Simulation summary

r2SCAN ΔSCF on r2SCAN+rVV10 geometries run on bare monoclinic HfO2(001), surface Hf atom (bonded to 5 O, and to 2 F of the adsorbate; 0.8 Å below the adsorbate-free surface's top heavy atom) beside intact adsorbed WF6, coverage 0.95 per nm² (remark: its lab check passed, but had no case like this; the surface is metastable, as it has a lower form; its calibration, in a metal, may not carry over; at best metastable, as a reacted form is lower; a bond of the surface opens; less sure for a transition metal in a compound) finished: core-level Hf 4f7/2 binding energy (from the vacuum level of the adsorbate-free surface, calibrated to one measured line) = 22.39 eV
RPBE ΔSCF on r2SCAN+rVV10 geometries run on clean Mo(110), Hf atom (bonded to 4 N) of intact adsorbed Hf(NEt2)4, θ = 0.65 nm⁻² (remark: its lab check passed, but had no case like this; its calibration, in a metal, may not carry over; less sure for a transition metal in a compound) finished: core-level Hf 4f7/2 binding energy (from the Fermi level, calibrated to one measured line) = 15.39 eV
RPBE ΔSCF on r2SCAN+rVV10 geometries run on clean Co(0001), Hf atom (bonded to 4 Br, and to 3 Co of the surface) of intact adsorbed HfBr4, θ = 1.19 nm⁻² (remark: its lab check passed, but had no case like this; its calibration, in a metal, may not carry over; about the mean of a spin-split line; less sure for a transition metal in a compound) finished: core-level Hf 4f7/2 binding energy (from the Fermi level, calibrated to one measured line) = 15.49 eV